Cd1 Mg1 P2 Sr1 [#11] by PBEsol => shear modulus 40 GPa, Young's modulus 99 GPa